DFT results

Within r2SCAN, orthorhombic HfCuGa2 (Cmcm, No. 63) (at p = 4 GPa) is found to have a density of states within about 0.2 eV of the Fermi level of 0.420 states/eV per atom.

VMnCoPt (Pmmm) was studied in GAM (remark: doubtful), where its density of states within about 0.2 eV of the Fermi level equals 0.827 states/eV per atom, its mean Fermi velocity equals 2.890 10⁵ m/s, its spin polarisation near the Fermi level equals -81.37 %, its largest spin moment on one atom equals 3.014 μB, its magnetocrystalline anisotropy (positive for an easy axis) equals -0.359 meV/atom and its magnetocrystalline anisotropy per volume (positive for an easy axis) equals -4.740 MJ/m³.

tetragonal Gd2AgZn (P4/mmm, No. 123) (under biaxial strain of -2% in the (001) plane) was studied in HSE06, where its density of states within about 0.2 eV of the Fermi level equals 0.566 states/eV per atom, its spin polarisation near the Fermi level equals 15.41 %, its largest spin moment on one atom equals 7.350 μB, its energy relative to the unstrained cell equals 5.592 meV/atom and its mean in-plane stress, positive in tension equals -1.707 GPa.

Within WC, NbW4V5 (P4/mmm) (remark: doubtful) is found to have a density of states within about 0.2 eV of the Fermi level of 1.003 states/eV per atom.

tetragonal Sc5Co4Pd (P4/mmm, No. 123) (under biaxial strain of -1% in the (001) plane) was studied in PBEsol, where its density of states within about 0.2 eV of the Fermi level equals 0.464 states/eV per atom and its mean in-plane stress, positive in tension equals -2.187 GPa.

Within PBEsol, orthorhombic Mg4Sn3 (Immm, No. 71) (at p = 0.5 GPa) is found to have a density of states within about 0.2 eV of the Fermi level of 0.400 states/eV per atom.

tetragonal FeAu8 (I4/mmm, No. 139) was studied in rMS-RPBEl, where its density of states within about 0.2 eV of the Fermi level equals 0.482 states/eV per atom, its spin polarisation near the Fermi level equals -42.47 % and its largest spin moment on one atom equals 3.220 μB.

Within r2SCAN+SOC, orthorhombic Fe4Co3Mn (Pmmm, No. 47) is found to have a density of states within about 0.2 eV of the Fermi level of 0.838 states/eV per atom, a largest spin moment on one atom of 3.179 μB and a largest orbital moment on one atom, in size of 0.079 μB.

orthorhombic MoPtAu (Cmmm, No. 65) was studied in LDA, where its density of states within about 0.2 eV of the Fermi level equals 0.734 states/eV per atom.

rhombohedral ZrSe2 (R-3m, No. 166) (fixed ZrS2 cell) was studied in r2SCAN+D3(BJ), where its density of states within about 0.2 eV of the Fermi level equals 0.056 states/eV per atom.

Within r2SCAN, rhombohedral Y4CuZnGa2 (R-3m, No. 166) (fixed Sc4CuZnGa2 cell) is found to have a density of states within about 0.2 eV of the Fermi level of 0.725 states/eV per atom.

hexagonal Ta4AuHgC2 (P-6m2, No. 187) was studied in MS-B86bl, where its density of states within about 0.2 eV of the Fermi level equals 0.384 states/eV per atom.

Within LDA, orthorhombic YCu4Ga (Cmmm, No. 65) is found to have a density of states within about 0.2 eV of the Fermi level of 0.475 states/eV per atom.

tetragonal CoNi (P4/nmm, No. 129) was studied in PBEsol, where its density of states within about 0.2 eV of the Fermi level equals 1.136 states/eV per atom, its mean Fermi velocity equals 2.877 10⁵ m/s, its spin polarisation near the Fermi level equals -72.06 %, its largest spin moment on one atom equals 1.634 μB, its magnetocrystalline anisotropy (positive for an easy axis) equals -0.027 meV/atom and its magnetocrystalline anisotropy per volume (positive for an easy axis) equals -0.425 MJ/m³. In experiments on Co0.5Ni0.5 (alloy, Fm-3m), the magnetic anisotropy constant is -0.0108 MJ/m³ (293 K, K1; composition in %). In experiments on CoNi (Fm-3m), the ordered moment is 1.8 μB (for Co, neutron diffraction).

monoclinic Rh2Cu4Al (C2/m, No. 12) was studied in PBEsol, where its density of states within about 0.2 eV of the Fermi level equals 0.407 states/eV per atom.

Within SCAN, tetragonal Sr2MgPd4Sb3 (P-4m2, No. 115) (under biaxial strain of +3.6% in the (100) plane) is found to have a density of states within about 0.2 eV of the Fermi level of 0.442 states/eV per atom.

tetragonal HfTe (P4/nmm, No. 129) was studied in rVV10, where its density of states within about 0.2 eV of the Fermi level equals 0.710 states/eV per atom and its mean Fermi velocity equals 2.992 10⁵ m/s.

tetragonal TaRhCoHg (I-4m2, No. 119) was studied in PBEsol, where its density of states within about 0.2 eV of the Fermi level equals 0.455 states/eV per atom and its mean Fermi velocity equals 4.725 10⁵ m/s.

Within PBEsol, NiAg5 (Cmmm) is found to have a density of states within about 0.2 eV of the Fermi level of 0.365 states/eV per atom, a shear modulus (Hill average) of 38.21 GPa, a Young's modulus (Hill average) of 104.5 GPa, a Poisson's ratio (Hill average) of 0.367, a longitudinal speed of sound in a polycrystal of 4.142 km/s and a transverse speed of sound in a polycrystal of 1.897 km/s.

orthorhombic Ta2Al3 (Cmcm, No. 63) (at p = 5 GPa) was studied in LDA, where its density of states within about 0.2 eV of the Fermi level equals 0.565 states/eV per atom.

Within HSE06, TiMo4Cu (F-43m) is found to have a density of states within about 0.2 eV of the Fermi level of 0.870 states/eV per atom.

Within rVV10, rhombohedral In4SeS2 (R-3m, No. 166) (fixed Bi4SeS2 cell) is found to have a density of states within about 0.2 eV of the Fermi level of 0.450 states/eV per atom.

Ca2LiGa3Al4 (P-4m2) (on the lattice of Ca2CuGa3Al4) was studied in PBEsol, where its density of states within about 0.2 eV of the Fermi level equals 0.229 states/eV per atom, its shear modulus (Hill average) equals 43.06 GPa, its Young's modulus (Hill average) equals 106.2 GPa, its elastic constant C11 equals 111.4 GPa, its elastic constant C12 equals 41.20 GPa and its elastic constant C13 equals 38.57 GPa.

tetragonal Sr2Pd3AgBi4 (P-4m2, No. 115) was studied in r2SCAN, where its density of states within about 0.2 eV of the Fermi level equals 0.403 states/eV per atom.

rhombohedral TiRuCN (R3m, No. 160) was studied in LAK, where its density of states within about 0.2 eV of the Fermi level equals 0.575 states/eV per atom and its mean Fermi velocity equals 2.773 10⁵ m/s.

Sr4Al5Zn (Amm2) was studied in HSE06, where its density of states within about 0.2 eV of the Fermi level equals 0.502 states/eV per atom.

Within v2-sregTM, rhombohedral Ir3Te4 (R-3m, No. 166) is found to have a density of states within about 0.2 eV of the Fermi level of 0.923 states/eV per atom.

Within r2SCAN, rhombohedral TlRhSe2 (R-3m, No. 166) is found to have a density of states within about 0.2 eV of the Fermi level of 0.304 states/eV per atom, a mean Fermi velocity of 3.468 10⁵ m/s, a shear modulus (Hill average) of 22.71 GPa, a Young's modulus (Hill average) of 60.52 GPa, an elastic constant C11 of 118.9 GPa and an elastic constant C12 of 43.37 GPa.

rhombohedral Ti2V2C3 (R3m, No. 160) was studied in r2SCAN, where its density of states within about 0.2 eV of the Fermi level equals 0.430 states/eV per atom.

Within HSE06, Cs2NaZnF6 (Fm-3m) (remark: doubtful: the average over energy may be far from the value at the Fermi level itself, and can even change the other way) is found to have a density of states within about 0.2 eV of the Fermi level of 0.773 states/eV per atom.

Within HSE06, cubic NbNi4Co (F-43m, No. 216) is found to have a density of states within about 0.2 eV of the Fermi level of 0.517 states/eV per atom, a spin polarisation near the Fermi level of -20.25 % and a largest spin moment on one atom of 1.948 μB.

rhombohedral RuCu3Al3 (R3m, No. 160) was studied in r2SCAN, where its density of states within about 0.2 eV of the Fermi level equals 0.470 states/eV per atom.